First-principles data

trigonal Sc6AsN5 (P31m) by r2SCAN => volume 15.8 Å³/atom
cubic Li2PtH6 (Fm-3m), uniaxially strained by +2% along [110] by vdW-DF-C09 => volume 8.2 Å³/atom